Computed values

According to r2SCAN meta-GGA, BiAsO4 in Pmn2_1, No. 31 has a quadrupole coupling size (As) of 40.6 MHz and a highest NQR line (As) of 21.5 MHz.
According to r2SCAN+rVV10, C14H18Cl3NO2S in P2_1, No. 4 has a quadrupole coupling size (S) of 31.2 MHz and a highest NQR line (S) of 15.7 MHz.